Computed values

## ordered In0.5Ga0.5At3 in C2
optB88-vdW results
ΔE_f: -0.52 eV per atom

## ordered Zn0.6Mg0.4S0.2Te0.8 in R3m
r2SCAN meta-GGA results
ΔE_f: -0.77 eV per atom